compound  symmetry  functional  volume [Å³ per atom]
rhombohedral ReRu  R-3m  PBE  14